Calculated properties

| Crystal | Space group | Case | Functional | Result |
|---|---|---|---|---|
| Ag | - | Pt substitutional, x_Pt = 12.5% | WC | near-Fermi-level density of states (DOS, window half-width ≈ 0.4 eV) 0.261 states/eV per atom |
| TaNbW4Mo10 | P4/mmm | - | r²SCAN | near-Fermi-level density of states (DOS, window half-width ≈ 0.4 eV) 0.458 states/eV per atom; mixing energy relative to NbW2Mo5 and TaW2Mo5 in the I4/mmm structure -0.160 meV per atom |